Calculated properties

formula	symmetry	case	theory	average N–Si bond length (3 bonds) for the second of the defect's two N atoms (64-site supercell, single k-point) [Å]	⟨d(N–Si)⟩ over 3 Si neighbors of one of the two N in the defect (64-site cell, single k-point) [Å]
diamond cubic Si	Fd-3m	N on Si's site next to N on Si's site, charge 0, D3d symmetry	HSE06 at r2SCAN's lattice	1.835	1.835